Relaxed structures from a DFT study of Fe on Ge's site at the 30° Shockley partial in Ge (Fd-3m)

They can include metastable forms and reference structures, such as a clean host or a free molecule. Learned potentials proposed many of the starting structures, and made any amorphous part.

The defect in the dipole's cell (FeGe575, charge -1, net moment 3 μB), relaxed in r2SCAN:
576
Lattice="21.4749 -19.7064 0.976 20.3655 19.7064 -0.8394 0 0 16.0607" pbc="T T T"
Ge 12.512 9.432 -0.352
Ge 28.771 10.251 -0.274
Ge 17.223 6.148 -0.17
Ge 26.494 6.959 -0.187
Ge 19.524 9.419 -0.153
Ge 26.471 9.409 -0.195
Ge 14.852 10.247 -0.225
Ge 14.869 12.717 -0.216
Ge 21.942 2.859 -0.058
Ge 17.278 3.689 -0.1
Ge 24.246 3.683 -0.082
Ge 24.188 6.137 -0.137
Ge 19.546 6.96 -0.139
Ge 21.844 10.234 -0.146
Ge 21.851 12.693 -0.114
Ge 17.213 13.524 -0.126
Ge 24.168 13.512 -0.139
Ge 24.206 15.97 -0.071
Ge 17.285 15.988 -0.035
Ge 19.624 16.807 -0.018
Ge 15.198 0.406 0.069
Ge 22.044 0.402 0.058
Ge 26.89 -2.87 0.249
Ge 12.934 -0.43 0.152
Ge 31.739 -3.524 0.329
Ge 12.97 -2.901 0.287
Ge 10.747 -6.305 0.465
Ge 31.644 -6.028 0.481
Ge 10.741 -3.897 0.462
Ge 8.41 -7.025 0.589
Ge 6.142 -2.896 0.706
Fe 34.012 -2.767 0.819
Ge 6.203 -0.409 0.883
Ge 3.947 0.428 0.983
Ge 41.289 -0.427 1.125
Ge 39.002 0.414 1.188
Ge 4.233 2.888 1.208
Ge 6.603 3.692 1.282
Ge 6.651 6.161 1.365
Ge 34.562 3.761 1.521
Ge 34.282 -0.485 1.552
Ge 34.584 6.2 1.555
Ge 9 6.955 1.57
Ge 11.349 10.311 1.615
Ge 11.434 2.812 1.749
Ge 32.259 2.992 1.741
Ge 13.71 6.142 1.737
Ge 29.958 7.007 1.681
Ge 29.943 9.446 1.701
Ge 9.6 -0.654 1.796
Ge 13.753 3.675 1.825
Ge 27.667 6.149 1.809
Ge 16.039 6.965 1.82
Ge 16.026 9.431 1.794
Ge 25.314 10.226 1.822
Ge 25.313 12.676 1.848
Ge 18.458 2.863 1.932
Ge 25.42 2.861 1.924
Ge 20.771 3.68 1.938
Ge 27.714 3.695 1.863
Ge 20.712 6.137 1.879
Ge 23.026 6.954 1.871
Ge 23.002 9.409 1.858
Ge 18.357 10.242 1.85
Ge 18.372 12.704 1.881
Ge 20.7 13.519 1.904
Ge 30.116 -0.401 2.024
Ge 25.557 0.405 2.012
Ge 20.755 15.979 1.984
Ge 23.077 16.807 1.963
Ge 16.286 -0.42 2.13
Ge 23.255 -0.419 2.053
Ge 11.748 0.385 2.132
Ge 18.585 0.408 2.086
Ge 18.763 -16.819 2.206
Ge 21.085 -15.987 2.182
Ge 21.068 -3.691 2.203
Ge 16.42 -2.877 2.223
Ge 23.38 -2.874 2.203
Ge 21.138 -13.528 2.254
Ge 16.524 -12.691 2.318
Ge 23.464 -12.708 2.265
Ge 16.524 -10.24 2.339
Ge 23.482 -10.245 2.294
Ge 18.836 -9.421 2.295
Ge 25.812 -9.429 2.336
Ge 18.813 -6.966 2.278
Ge 25.804 -6.964 2.311
Ge 14.172 -6.168 2.349
Ge 21.125 -6.148 2.263
Ge 14.128 -3.712 2.292
Ge 28.111 -3.672 2.293
Ge 30.454 -2.837 2.307
Ge 28.134 -6.139 2.38
Ge 9.582 -3.011 2.436
Ge 32.257 0.644 2.418
Ge 30.498 -10.261 2.494
Ge 11.896 -9.464 2.464
Ge 11.882 -7.025 2.485
Ge 32.841 -6.897 2.518
Ge 7.255 -6.219 2.616
Ge 35.176 -6.043 2.712
Ge 7.277 -3.78 2.659
Ge 35.271 -3.519 2.739
Ge 7.579 0.377 2.805
Ge 37.646 -2.878 2.98
Ge 2.831 -0.426 2.985
Ge 0.548 0.417 3.049
Ge 37.903 -0.421 3.206
Ge 35.657 0.457 3.348
Ge 7.801 2.827 3.271
Ge 35.706 2.923 3.491
Ge 10.177 6.091 3.614
Ge 33.429 7.008 3.581
Ge 10.173 3.592 3.681
Ge 31.098 3.885 3.709
Ge 31.091 6.291 3.704
Ge 12.51 6.957 3.711
Ge 12.512 9.447 3.654
Ge 28.789 10.234 3.74
Ge 17.216 6.142 3.844
Ge 26.506 6.964 3.825
Ge 26.478 9.415 3.818
Ge 14.842 10.285 3.77
Ge 14.854 12.775 3.772
Ge 14.948 2.856 3.877
Ge 28.872 2.882 3.869
Ge 17.27 3.681 3.917
Ge 24.255 3.68 3.929
Ge 24.2 6.136 3.875
Ge 19.54 6.957 3.876
Ge 19.523 9.417 3.859
Ge 21.845 10.235 3.868
Ge 21.859 12.695 3.898
Ge 17.211 13.532 3.89
Ge 24.179 13.514 3.873
Ge 24.227 15.973 3.94
Ge 28.911 0.41 3.993
Ge 21.951 2.86 3.955
Ge 17.293 15.991 4.002
Ge 19.624 16.812 4.017
Ge 19.795 -0.415 4.082
Ge 26.644 -0.417 4.073
Ge 15.072 0.403 4.117
Ge 22.094 0.405 4.058
Ge 22.219 -16.817 4.181
Ge 17.645 -15.969 4.244
Ge 24.559 -15.986 4.2
Ge 17.594 -3.696 4.23
Ge 24.568 -3.695 4.231
Ge 19.896 -2.871 4.198
Ge 12.765 -0.455 4.231
Ge 17.677 -13.516 4.306
Ge 24.621 -13.524 4.276
Ge 19.99 -12.697 4.273
Ge 26.961 -12.71 4.338
Ge 19.996 -10.24 4.299
Ge 22.316 -9.424 4.298
Ge 15.345 -6.974 4.345
Ge 22.296 -6.966 4.28
Ge 17.65 -6.151 4.287
Ge 24.618 -6.153 4.302
Ge 12.97 -2.904 4.309
Ge 26.888 -2.866 4.26
Ge 13.067 -10.268 4.441
Ge 26.99 -10.239 4.358
Ge 15.366 -9.424 4.356
Ge 29.345 -6.935 4.417
Ge 31.714 -3.574 4.421
Ge 29.329 -9.42 4.474
Ge 10.7 -6.176 4.489
Ge 31.684 -6.07 4.506
Ge 10.683 -3.712 4.494
Ge 8.406 -7.025 4.606
Ge 6.186 -2.925 4.713
Ge 34.12 -2.839 4.832
Ge 6.4 -0.458 4.828
Ge 4.098 0.408 4.948
Ge 32.306 0.651 4.968
Ge 41.238 -0.423 5.188
Ge 4.255 2.878 5.211
Ge 34.445 -0.412 5.301
Ge 38.955 0.423 5.268
Ge 6.616 3.681 5.277
Ge 6.658 6.153 5.369
Ge 34.582 3.791 5.513
Ge 32.287 3.002 5.625
Ge 34.59 6.222 5.57
Ge 9.003 6.946 5.581
Ge 11.347 10.285 5.638
Ge 29.942 9.452 5.746
Ge 11.402 2.796 5.778
Ge 13.735 3.659 5.843
Ge 13.698 6.133 5.752
Ge 27.661 6.154 5.831
Ge 16.028 6.966 5.826
Ge 29.952 7.016 5.75
Ge 16.018 9.439 5.792
Ge 25.313 10.222 5.837
Ge 30.258 -0.365 5.934
Ge 18.463 2.862 5.941
Ge 25.414 2.864 5.948
Ge 20.773 3.681 5.949
Ge 27.706 3.699 5.871
Ge 20.715 6.137 5.889
Ge 23.028 6.953 5.88
Ge 23.001 9.407 5.871
Ge 18.356 10.236 5.861
Ge 18.375 12.697 5.891
Ge 25.308 12.672 5.869
Ge 20.705 13.517 5.914
Ge 20.771 15.976 5.998
Ge 23.094 16.807 5.973
Ge 16.323 -0.422 6.094
Ge 23.225 -0.419 6.102
Ge 18.613 0.408 6.066
Ge 25.516 0.408 6.077
Ge 18.759 -16.811 6.237
Ge 21.083 -15.982 6.207
Ge 21.067 -3.691 6.219
Ge 16.423 -2.878 6.228
Ge 23.379 -2.874 6.218
Ge 21.136 -13.523 6.274
Ge 16.532 -12.681 6.328
Ge 23.462 -12.7 6.285
Ge 23.484 -10.238 6.31
Ge 18.838 -9.417 6.313
Ge 18.812 -6.964 6.299
Ge 25.81 -6.956 6.326
Ge 21.124 -6.147 6.281
Ge 14.133 -3.716 6.312
Ge 28.113 -3.657 6.307
Ge 11.572 0.358 6.255
Ge 16.527 -10.233 6.355
Ge 25.815 -9.422 6.354
Ge 11.886 -7.03 6.448
Ge 14.177 -6.17 6.357
Ge 28.143 -6.129 6.395
Ge 30.453 -2.804 6.359
Ge 30.495 -10.272 6.511
Ge 11.896 -9.467 6.453
Ge 32.837 -6.933 6.564
Ge 7.248 -6.225 6.638
Ge 9.55 -3.001 6.586
Ge 7.255 -3.788 6.709
Ge 35.184 -6.142 6.781
Ge 35.226 -3.672 6.891
Ge 2.903 -0.424 6.945
Ge 7.39 0.412 6.931
Ge 37.591 -2.883 6.985
Ge 0.618 0.417 7.024
Ge 9.528 -0.648 7.26
Ge 37.746 -0.414 7.256
Ge 7.763 2.847 7.305
Ge 35.442 0.448 7.395
Ge 35.656 2.914 7.501
Ge 10.165 6.088 7.635
Ge 33.43 7.013 7.601
Ge 10.152 3.594 7.703
Ge 31.154 3.704 7.712
Ge 31.136 6.165 7.713
Ge 12.504 6.944 7.731
Ge 12.511 9.428 7.676
Ge 17.222 6.148 7.849
Ge 26.494 6.96 7.843
Ge 26.471 9.409 7.835
Ge 14.852 10.24 7.797
Ge 28.771 10.251 7.758
Ge 14.877 12.71 7.813
Ge 14.962 2.855 7.888
Ge 28.867 2.89 7.878
Ge 17.277 3.688 7.924
Ge 24.244 3.684 7.946
Ge 24.187 6.138 7.892
Ge 19.545 6.959 7.888
Ge 19.524 9.417 7.873
Ge 21.845 10.233 7.883
Ge 21.852 12.691 7.915
Ge 17.219 13.517 7.901
Ge 24.169 13.511 7.89
Ge 29.069 0.442 7.956
Ge 21.941 2.859 7.971
Ge 17.278 15.979 7.998
Ge 24.209 15.969 7.963
Ge 19.62 16.806 8.019
Ge 19.743 -0.417 8.11
Ge 26.762 -0.412 8.058
Ge 15.198 0.406 8.097
Ge 22.042 0.404 8.086
Ge 22.236 -16.817 8.192
Ge 24.574 -15.989 8.206
Ge 17.583 -3.694 8.245
Ge 24.569 -3.688 8.244
Ge 19.884 -2.872 8.212
Ge 12.934 -0.43 8.181
Ge 17.614 -15.983 8.265
Ge 17.661 -13.524 8.324
Ge 24.627 -13.527 8.285
Ge 19.98 -12.704 8.29
Ge 26.967 -12.721 8.348
Ge 19.994 -10.245 8.315
Ge 22.314 -9.425 8.314
Ge 22.299 -6.965 8.294
Ge 17.638 -6.15 8.304
Ge 24.622 -6.148 8.316
Ge 12.97 -2.902 8.317
Ge 26.894 -2.865 8.277
Ge 26.989 -10.248 8.372
Ge 15.36 -9.43 8.374
Ge 15.333 -6.979 8.363
Ge 29.33 -6.943 8.439
Ge 13.049 -10.247 8.461
Ge 29.325 -9.428 8.49
Ge 10.748 -6.306 8.496
Ge 31.666 -6.086 8.536
Ge 10.742 -3.899 8.493
Ge 31.666 -3.588 8.471
Ge 8.41 -7.024 8.62
Ge 6.145 -2.897 8.739
Ge 34.038 -2.836 8.907
Ge 6.204 -0.411 8.915
Ge 3.947 0.427 9.017
Ge 41.292 -0.427 9.155
Ge 39.005 0.412 9.224
Ge 4.231 2.886 9.24
Ge 6.601 3.687 9.314
Ge 34.267 -0.395 9.413
Ge 6.647 6.155 9.396
Ge 34.563 3.759 9.554
Ge 34.583 6.199 9.588
Ge 8.995 6.942 9.603
Ge 29.956 7.009 9.716
Ge 29.942 9.447 9.736
Ge 11.345 10.272 9.655
Ge 9.6 -0.655 9.827
Ge 11.433 2.81 9.779
Ge 32.257 2.99 9.766
Ge 13.71 6.137 9.765
Ge 27.664 6.153 9.84
Ge 16.042 6.952 9.842
Ge 16.031 9.412 9.814
Ge 13.753 3.671 9.854
Ge 27.708 3.699 9.893
Ge 20.711 6.137 9.908
Ge 23.025 6.954 9.901
Ge 23.001 9.408 9.888
Ge 18.358 10.235 9.878
Ge 25.313 10.225 9.852
Ge 18.376 12.697 9.912
Ge 25.313 12.675 9.878
Ge 20.702 13.516 9.933
Ge 25.545 0.409 10.042
Ge 18.456 2.865 9.96
Ge 25.415 2.865 9.954
Ge 20.77 3.68 9.967
Ge 20.75 15.975 10.018
Ge 23.075 16.805 9.994
Ge 23.247 -0.418 10.083
Ge 30.089 -0.396 10.052
Ge 18.585 0.41 10.115
Ge 18.761 -16.821 10.242
Ge 21.084 -15.989 10.215
Ge 21.06 -3.692 10.228
Ge 23.37 -2.874 10.225
Ge 16.285 -0.419 10.16
Ge 11.749 0.383 10.162
Ge 21.136 -13.53 10.285
Ge 23.462 -12.71 10.296
Ge 23.479 -10.248 10.324
Ge 18.834 -9.422 10.326
Ge 18.81 -6.968 10.308
Ge 25.797 -6.968 10.342
Ge 21.122 -6.148 10.292
Ge 14.128 -3.712 10.323
Ge 28.081 -3.68 10.331
Ge 16.42 -2.876 10.252
Ge 16.524 -12.693 10.35
Ge 16.523 -10.242 10.371
Ge 25.808 -9.433 10.367
Ge 14.172 -6.167 10.381
Ge 28.126 -6.147 10.419
Ge 30.404 -2.826 10.41
Ge 32.241 0.632 10.409
Ge 30.491 -10.278 10.53
Ge 11.896 -9.465 10.5
Ge 11.882 -7.025 10.518
Ge 9.584 -3.012 10.467
Ge 32.837 -6.948 10.584
Ge 7.255 -6.219 10.647
Ge 7.28 -3.78 10.691
Ge 35.191 -6.17 10.788
Ge 7.579 0.374 10.837
Ge 35.223 -3.704 10.907
Ge 37.598 -2.908 10.993
Ge 2.828 -0.429 11.017
Ge 0.541 0.41 11.085
Ge 37.888 -0.45 11.225
Ge 7.8 2.823 11.302
Ge 35.627 0.373 11.354
Ge 35.692 2.863 11.509
Ge 10.174 6.08 11.647
Ge 33.43 6.996 11.618
Ge 10.171 3.584 11.712
Ge 31.098 3.872 11.74
Ge 31.091 6.28 11.735
Ge 12.508 6.938 11.745
Ge 12.511 9.421 11.695
Ge 26.477 9.416 11.85
Ge 14.855 10.22 11.806
Ge 28.787 10.235 11.772
Ge 14.88 12.679 11.819
Ge 14.948 2.855 11.908
Ge 28.864 2.885 11.897
Ge 17.271 3.681 11.947
Ge 17.216 6.141 11.875
Ge 24.198 6.137 11.906
Ge 19.54 6.956 11.907
Ge 26.504 6.965 11.856
Ge 19.523 9.416 11.891
Ge 21.844 10.234 11.898
Ge 21.858 12.693 11.93
Ge 17.211 13.51 11.921
Ge 24.178 13.512 11.903
Ge 28.898 0.417 12.028
Ge 21.949 2.861 11.986
Ge 24.253 3.681 11.961
Ge 17.252 15.971 12.033
Ge 24.228 15.972 11.97
Ge 19.596 16.801 12.042
Ge 19.793 -0.414 12.113
Ge 26.632 -0.417 12.1
Ge 15.073 0.403 12.148
Ge 22.092 0.406 12.091
Ge 22.214 -16.823 12.215
Ge 24.554 -15.99 12.232
Ge 19.895 -2.87 12.228
Ge 17.628 -15.995 12.277
Ge 17.667 -13.535 12.337
Ge 24.616 -13.529 12.307
Ge 19.981 -12.709 12.303
Ge 19.989 -10.25 12.329
Ge 22.309 -9.431 12.328
Ge 22.287 -6.972 12.309
Ge 17.649 -6.152 12.318
Ge 24.607 -6.158 12.332
Ge 17.593 -3.697 12.26
Ge 24.54 -3.699 12.254
Ge 12.972 -2.904 12.34
Ge 26.847 -2.868 12.286
Ge 12.766 -0.455 12.262
Ge 26.956 -12.717 12.369
Ge 26.983 -10.247 12.39
Ge 15.365 -9.428 12.388
Ge 15.344 -6.976 12.376
Ge 13.068 -10.276 12.476
Ge 29.322 -9.432 12.508
Ge 29.331 -6.949 12.454
Ge 10.699 -6.175 12.521
Ge 10.684 -3.712 12.526
Ge 31.673 -3.601 12.489
Ge 8.406 -7.024 12.637
Ge 31.67 -6.096 12.554
Ge 6.186 -2.926 12.742
Ge 34.073 -2.907 12.946
Ge 6.399 -0.459 12.859
Ge 4.096 0.406 12.979
Ge 32.308 0.605 12.978
Ge 41.219 -0.434 13.218
Ge 4.253 2.875 13.242
Ge 34.44 -0.471 13.338
Ge 38.926 0.395 13.304
Ge 6.613 3.677 13.308
Ge 6.655 6.147 13.4
Ge 34.584 3.741 13.545
Ge 32.285 2.964 13.648
Ge 34.591 6.186 13.602
Ge 8.999 6.938 13.612
Ge 11.34 10.272 13.67
Ge 11.402 2.794 13.81
Ge 13.699 6.128 13.788
Ge 29.953 7.011 13.78
Ge 16.023 9.421 13.84
Ge 29.942 9.448 13.776
Ge 30.243 -0.392 13.949
Ge 13.736 3.655 13.877
Ge 27.706 3.7 13.904
Ge 20.714 6.138 13.921
Ge 27.66 6.153 13.862
Ge 16.032 6.955 13.866
Ge 23.027 6.953 13.912
Ge 23 9.407 13.902
Ge 18.356 10.234 13.895
Ge 25.312 10.222 13.868
Ge 18.375 12.696 13.929
Ge 25.307 12.672 13.9
Ge 20.704 13.515 13.945
Ge 18.462 2.864 13.975
Ge 25.413 2.864 13.979
Ge 20.773 3.681 13.981
Ge 20.764 15.974 14.021
Ge 23.088 16.806 13.997
Ge 16.323 -0.421 14.126
Ge 23.226 -0.42 14.134
Ge 18.613 0.409 14.099
Ge 25.518 0.408 14.111
Ge 21.069 -15.993 14.239
Ge 18.743 -16.835 14.271
Ge 21.127 -13.534 14.305
Ge 23.454 -12.708 14.315
Ge 23.476 -10.247 14.34
Ge 18.834 -9.424 14.343
Ge 18.809 -6.968 14.329
Ge 21.121 -6.15 14.312
Ge 14.135 -3.716 14.344
Ge 21.063 -3.692 14.251
Ge 28.059 -3.67 14.316
Ge 16.425 -2.878 14.26
Ge 23.373 -2.875 14.251
Ge 11.572 0.357 14.286
Ge 16.526 -12.695 14.359
Ge 16.524 -10.243 14.385
Ge 25.806 -9.431 14.384
Ge 25.798 -6.966 14.354
Ge 14.178 -6.17 14.388
Ge 28.124 -6.138 14.425
Ge 30.374 -2.831 14.397
Ge 30.491 -10.283 14.544
Ge 11.896 -9.469 14.483
Ge 11.886 -7.031 14.479
Ge 32.833 -6.953 14.608
Ge 9.549 -3.001 14.616
Ge 7.247 -6.225 14.668
Ge 7.254 -3.788 14.739
Ge 35.195 -6.198 14.777
Ge 35.158 -3.766 15.022
Ge 37.537 -2.923 15.024
Ge 2.897 -0.425 14.973
Ge 7.391 0.413 14.961
Ge 0.609 0.412 15.052
Ge 9.528 -0.648 15.29
Ge 37.725 -0.452 15.297
Ge 7.764 2.847 15.336
Ge 35.406 0.35 15.486
Ge 35.638 2.851 15.546
Ge 33.432 7.004 15.626
Ge 10.153 3.594 15.735
Ge 31.159 3.689 15.739
Ge 10.166 6.089 15.667
Ge 31.14 6.153 15.739
Ge 12.504 6.947 15.763
Ge 14.963 2.855 15.921
Ge 28.87 2.884 15.907
Ge 29.088 0.438 15.988
Ge 19.745 -0.417 16.142
Ge 26.775 -0.415 16.087
Ge 22.232 -16.821 16.22
Ge 24.57 -15.991 16.235
Ge 19.887 -2.873 16.247
Ge 17.592 -16.006 16.296
Ge 24.624 -13.53 16.315
Ge 19.971 -12.714 16.321
Ge 19.99 -10.252 16.346
Ge 22.31 -9.429 16.345
Ge 22.297 -6.968 16.325
Ge 17.639 -6.151 16.335
Ge 24.62 -6.15 16.348
Ge 17.585 -3.695 16.278
Ge 24.566 -3.689 16.278
Ge 17.651 -13.541 16.355
Ge 26.964 -12.723 16.378
Ge 26.986 -10.251 16.401
Ge 15.36 -9.433 16.403
Ge 15.333 -6.981 16.393
Ge 13.05 -10.254 16.487
Ge 29.321 -9.426 16.517
Ge 29.333 -6.943 16.459
